DFT results

According to PBEsol, orthorhombic CsLiAg$_2$Br$_4$ (cesium lithium silver bromide) in I222 (remark: doubtful: two programs disagree under PBEsol) has a volume of 31.0 Å³/atom.

According to EAM (force field), orthorhombic intermetallic TiTaCo$_6$ in Pmm2 (remark: doubtful: it relaxed to a cell whose proportions differ from the given one's by over 8%) has a volume of 12.4 Å³/atom.